Computed values

Within LDA on r2SCAN+rVV10 geometries, a shorted capacitor of polar (Pca21) Hf0.5Zr0.5O2 (001) between W(110) electrodes (8 cation planes thick, ordered alloy, bcc W strained to fit the film, abrupt single-domain model, polarization counted from cubic fluorite, with 1/2 O removed and 1/2 N added for each outermost cation at its top interface, at the bottom electrode) (remark: the same calculation in r2SCAN+rVV10 missed its lab check; includes any change in the interface's bonding) is found to have a ferroelectric modulation of the electron barrier height (polarisation away from minus towards the electrode) of -0.48 eV.